DFT-r2SCAN gives Mg2B [R-3m, No. 166] a unscreened plasma energy of free electrons of 5.98 eV, a least unscreened plasma energy over polarisations of 5.23 eV, a lowest plasmon of 5.19 eV, a plasmonic quality −ε1/ε2 at 633 nm of 1.0, a sunlight absorbed by an opaque piece of 18 % and a daylight through a 10 nm film of 22 %.
DFT-r2SCAN gives Ga5IrU [P4/mmm, No. 123] a unscreened plasma energy of free electrons of 1.57 eV, a least unscreened plasma energy over polarisations of 1.06 eV, a lowest plasmon of 14.80 eV, a sunlight absorbed by an opaque piece of 45 %, a daylight through a 10 nm film of 24 % and a width of hyperbolic range of 0.00 eV.
DFT-r2SCAN predicts that La2Mg5 [Ibam] has a unscreened plasma energy of free electrons of 1.87 eV, a least unscreened plasma energy over polarisations of 1.78 eV, a lowest plasmon of 10.49 eV, a plasmonic quality −ε1/ε2 at 633 nm of 0.44, a sunlight absorbed by an opaque piece of 39 % and a daylight through a 10 nm film of 27 %.
DFT-r2SCAN predicts that BiCu2Y2 [P4/mbm, No. 127] has a unscreened plasma energy of free electrons of 3.04 eV, a least unscreened plasma energy over polarisations of 2.59 eV, a lowest plasmon of 13.91 eV, a sunlight absorbed by an opaque piece of 44 %, a daylight through a 10 nm film of 23 % and a width of hyperbolic range of 0.00 eV.
DFT-r2SCAN gives AlNiNd [P-62m, No. 189] a unscreened plasma energy of free electrons of 3.13 eV, a least unscreened plasma energy over polarisations of 2.51 eV, a lowest plasmon of 14.02 eV, a sunlight absorbed by an opaque piece of 41 %, a daylight through a 10 nm film of 20 % and a width of hyperbolic range of 0.00 eV.
r²SCAN+rVV10 predicts that La6GeP2Te3 [C2/m, No. 12] has a unscreened plasma energy of free electrons of 3.19 eV, a least unscreened plasma energy over polarisations of 2.73 eV, a lowest plasmon of 14.31 eV, a sunlight absorbed by an opaque piece of 68 %, a daylight through a 10 nm film of 57 % and a width of hyperbolic range of 0.00 eV.
DFT-r2SCAN predicts that Sc4Ir3Ag [R-3m] has a unscreened plasma energy of free electrons of 4.54 eV, a lowest plasmon of 12.76 eV, a plasmonic quality −ε1/ε2 at 633 nm of 0.50, a sunlight absorbed by an opaque piece of 40 %, a daylight through a 10 nm film of 40 % and a width of hyperbolic range of 0.00 eV.
DFT-r2SCAN gives YPt2Al3 [C2/m] a unscreened plasma energy of free electrons of 4.14 eV, a least unscreened plasma energy over polarisations of 3.18 eV, a lowest plasmon of 16.45 eV, a plasmonic quality −ε1/ε2 at 633 nm of 0.82, a sunlight absorbed by an opaque piece of 35 % and a daylight through a 10 nm film of 40 %.
DFT-r2SCAN predicts that CrTa4 [I4/m, No. 87] has a unscreened plasma energy of free electrons of 5.38 eV, a least unscreened plasma energy over polarisations of 4.61 eV, a lowest plasmon of 21.92 eV, a sunlight absorbed by an opaque piece of 37 %, a daylight through a 10 nm film of 23 % and a width of hyperbolic range of 0.00 eV.
DFT-r2SCAN gives Sn3Au4MgSr2 [P-4m2, No. 115] a unscreened plasma energy of free electrons of 4.80 eV, a least unscreened plasma energy over polarisations of 4.74 eV, a lowest plasmon of 11.48 eV, a plasmonic quality −ε1/ε2 at 633 nm of 0.13, a sunlight absorbed by an opaque piece of 39 % and a daylight through a 10 nm film of 27 %.
DFT-r2SCAN gives Zn7Cu2 [P-31m, No. 162] a unscreened plasma energy of free electrons of 8.57 eV, a lowest plasmon of 12.18 eV, a plasmonic quality −ε1/ε2 at 633 nm of 1.2, a sunlight absorbed by an opaque piece of 18 %, a daylight through a 10 nm film of 16 % and a width of hyperbolic range of 0.00 eV.
DFT-r2SCAN gives Rh4Mg4Ca5 [I4/m, No. 87] a unscreened plasma energy of free electrons of 3.03 eV, a least unscreened plasma energy over polarisations of 2.89 eV, a lowest plasmon of 6.43 eV, a plasmonic quality −ε1/ε2 at 633 nm of 0.37, a sunlight absorbed by an opaque piece of 38 % and a daylight through a 10 nm film of 29 %.